Calculated properties

| formula | case | theory | result |
|---|---|---|---|
| the intermediate in the aqueous oxidation of the In-As bond of In(OH)2(H2O)-AsH2 (a cluster model of InAs) by Br2 | 3 further explicit waters, etchant at 1 mol/L, multistep oxidation; at this point: with the bond whole and no new group other than water on the metal after the oxidant has split | ωB97M-V/SMD//B3LYP-D4 | In-As Wiberg bond order (bond to the leaving group) 0.30 |
| aqueous-phase intermediate of the oxidation of In(OH)2(H2O)-AsH2, an InAs cluster model, at its In-As bond by H2O2 | 6 further explicit waters, etchant at 1 mol/L, multistep oxidation; at this point: with the bond whole and a new group other than water on the metal | ωB97M-V/SMD//B3LYP-D4 | In-As Wiberg bond order (bond to the leaving group) 0.95; intrinsic atomic orbital charge on the central In 1.25 e; intrinsic atomic orbital charge on the leaving As -0.16 e |